Computed values

PBEsol gives In2AlBN4 [#187] a DOS near E_F (about ±0.2 eV) of 0.054 states/eV per atom. PBEsol predicts that BAl4As4Sb [#119] has an atomic volume of 22.1 Å³ per atom. mBJ gives MgPbSn2Te4 [#10] a theoretical band-gap energy of 0.25 eV. PBEsol predicts that ScTi3Bi2P2 [#156] has a bulk modulus of 103 GPa. r2SCAN+rVV10 predicts that ordered Sn0.5Ge0.5Se0.5Te0.5 [#6] (-3% biaxial strain in the (001) plane) has an atomic volume of 26.7 Å³ per atom. PET-OMat-S (machine-learned potential) gives PbSrTi2O6 [P4/mmm] (at 2 GPa) an atomic volume of 12.2 Å³ per atom. PBEsol gives UBi2O6 [#164] (+1% biaxial strain in the (0001) plane) a static dielectric constant ε_0 of 42.4. r²SCAN predicts that LiLaPt2Al2 [#164] has an E_form of -1.05 eV/atom. LDA gives C3H9ClSi [P21/m] (+5.4% shear strain between [001] and [010]) a CBM effective mass of 0.55 m0. PBEsol gives sodium tin trichloride [#6] a CBM effective mass of 0.78 m0. MGGAC gives Ba2ZnO3 [#71] (-1% uniaxial strain along [100]) a CBM effective mass of 0.62 m0. r²SCAN predicts that Zr5TaRu8Ga2 [#10] (+2.4% biaxial strain in the (100) plane) has a unit-cell edge length a of 7.683 Å, a cell length b of 4.608 Å, a lattice constant c of 7.993 Å, a theoretical density of 9.921 g/cc, a ⟨d_NN⟩ of 2.679 Å and a shortest bond length from Ta to its first coordination sphere of 2.656 Å. PBEsol predicts that La2PdHgSb2O2 [P-4m2] has an atomic volume of 21.4 Å³ per atom. SOGGA predicts that Rb2Ag2HfTe4 [#12] (-1% biaxial strain in the (001) plane) has an E(ε) − E(0) of 1.205 meV/atom and an average in-plane normal stress (+ tensile, − compressive) of -0.620 GPa. PBEsol predicts that Ni3Ag2In [#5] (at 20 GPa) has an atomic volume of 12.6 Å³ per atom. LDA predicts that ReNi7 [#225] has a DOS near E_F (about ±0.2 eV) of 1.661 states/eV per atom, a spin polarisation of the electronic states near the Fermi level of -9.69 % and a maximum spin magnetic moment on a single atom of 0.236 μ_B. rev-vdW-DF2 predicts that tungsten ditelluride [#64] has an atomic volume of 25.5 Å³ per atom. PBEsol predicts that VCoSi [#189] (on the lattice of MnCoSi) has a ⟨d_NN⟩ of 2.316 Å and a mean bond length between the V site and its 15 nearest neighbours of 2.715 Å. TM predicts that Ca2Si3O8 [#12] (+1% biaxial strain in the (001) plane) has an absorption edge at α = 10 μm⁻¹ of 5.951 eV, a R(589 nm) of 8.832 %, a refractive index at a wavelength of 589 nm of 1.846, an extinction coefficient κ (λ = 589 nm) of 0.000, a refractive index at a wavelength of 193 nm of 2.170 and an extinction coefficient κ (λ = 193 nm) of 0.201. PBEsol predicts that Hg6SSe2Te3 [#25] has an E_form of -0.16 eV/atom. PBEsol predicts that YAl2Ga6 [#191] has an atomic volume of 18.0 Å³ per atom. rVV10 gives NbPt3S3Se5 [#156] (+0.75% uniaxial strain along [0001]) a DOS near E_F (about ±0.4 eV) of 0.350 states/eV per atom, an E(ε) − E(0) of 0.099 meV/atom and a σ_uniaxial (tensile > 0) of 0.216 GPa. PET-OMat-S (machine-learned potential) gives Zr2TiRh3 [#71] a lowest ω_opt(Γ) (< 0 if imaginary) of 83.90 cm-1. PBEsol predicts that ordered Cd0.2Mg0.8S0.4Se0.6 [#119] has a G_VRH of 16.05 GPa, an E_VRH of 43.71 GPa, a C11 of 80.25 GPa, a C12 of 33.08 GPa and a C13 of 46.84 GPa. r²SCAN predicts that CuBiO2 [#194] has a theoretical band-gap energy of 0.62 eV. PBEsol predicts that Mn3Co2PtRu2 [Fmm2] (remark: not the ground state) has an atomic volume of 12.0 Å³ per atom. HSE06+D3 predicts that AlB3N2As2 [#25] has a theoretical min. direct gap of 0.449 eV. LDA predicts that GaSF [#156] (at 0.5 GPa) has a hole effective mass (harmonic mean over directions) of 1.578 m0. evGW0@r2SCAN predicts that Ca2HfO4 [#139] has a theoretical band-gap energy of 5.43 eV. HSE06 predicts that Cs2BaSrTe2F2 [P4mm] (at 3 GPa) has a unit-cell edge length a of 4.786 Å, a lattice constant c of 10.54 Å, a theoretical density of 5.393 g/cc, a ⟨d_NN⟩ of 3.027 Å, a shortest bond length from Ba to its first coordination sphere of 2.658 Å and a largest Ba–ligand distance in the first coordination shell of 2.658 Å. RS-DDH predicts that PbBiSbB2O7 [#146] has a theoretical min. direct gap of 4.237 eV. BEEF-vdW predicts that PtPd5 [#189] has an atomic volume of 15.8 Å³ per atom.